Formula	Symmetry	Functional	Result
holmium thulium sulfide HoTm6S8	No. 225	r²SCAN	density 7.55 g/cm³; energy above competing phases 3 meV/atom; states at Fermi level 0.30 per eV per atom
Re8CuAl5	P4/mmm	r²SCAN	density 14.26 g/cm³; energy above competing phases 10 meV/atom; cohesive energy 6.17 eV/atom; states at Fermi level 0.41 per eV per atom
Mn2HF3	No. 10	r2SCAN+U	density 3.75 g/cm³; energy above competing phases 31 meV/atom
SnGeSe4	No. 82	r2SCAN+rVV10	density 4.87 g/cm³; energy above competing phases 32 meV/atom; cohesive energy 3.40 eV/atom